Simulation summary

| compound | space group | case | theory | remark | result |
|---|---|---|---|---|---|
| Sn6S2SeTe3 | C2/m, no. 12 | - | DFT-r2SCAN | - | shortest distance between two atoms 2.938 Å |
| GeBrAt | P3m1, no. 156 | neutral vacancy on the At sublattice, 27-site supercell | N12-SX | doubtful | net spin moment of the cell 1 μB |
| Mg4SiGeO8 | P3m1, no. 156 | - | rigid-ion Morse (force field) | - | shear modulus (Hill average) 49.31 GPa; Young's modulus (Hill average) 128.6 GPa; highest zone-centre vibration of the computed cell 886.7 cm⁻¹; energy of mixing from Mg2SiO4 and Mg2GeO4 in the P-3m1 structure 1.115 meV/atom; Poisson's ratio (Hill average) 0.304; longitudinal speed of sound in a polycrystal 7.094 km/s |
| Zr2NbSi2 | P4/mbm, no. 127 | - | DFT-PBEsol | - | lowest optical phonon at the zone centre (negative if imaginary) 128.1 cm⁻¹ |
| MnCoFe6Ni16 | Cmmm, no. 65 | - | DFT-PBEsol | - | bulk modulus 216 GPa |
| Y2FeGa6 | - | (111) film, about 15 Å thick (on the ordered crystal's own axes) | DFT-HSE06 | - | density of states within about 0.2 eV of the Fermi level 0.210 states/eV per atom; spin polarisation near the Fermi level 17.59 %; largest spin moment on one atom 2.805 μB |
| Sc3Rh4Zn | R-3m | Lu substituting for Sc (14-fold site), 1 in 12 | r2SCAN+D3(BJ)-ATM | - | substitution energy 0.31 eV |
| AuAg4In (11-20) surface | P3m1, no. 156 | t_film = 4.4 Å | DFT-r2SCAN | doubtful | work function 4.55 eV |
| Hg4SiGe3S4 | Cm, no. 8 | - | PET-OMAD-S (machine-learned potential) | - | shear modulus (Hill average) 12.14 GPa; Young's modulus (Hill average) 31.32 GPa; highest zone-centre vibration of the computed cell 342.8 cm⁻¹; energy of mixing from HgGeS and HgSiS in the Pmn21 structure -0.844 meV/atom; Poisson's ratio (Hill average) 0.290; longitudinal speed of sound in a polycrystal 2.350 km/s |
| TaRu3Al2 | P4/mmm | (110) surface, 6.5 Å film | DFT-HSE06 | - | calculated band gap 0.00 eV |
| Sc5SiS5 | C2/m, no. 12 | Hf at the Sc position (site 1 of 3), 1 out of 20 | rMS-RPBEl | doubtful: it includes the strain energy of another functional's geometry | substitution energy 0.85 eV |
| Mg2ZnSi | - | (010) film, thickness ≈ 8 Å, indices referred to the ordered cell | AM05 | - | density of states within about 0.2 eV of the Fermi level 0.442 states/eV per atom |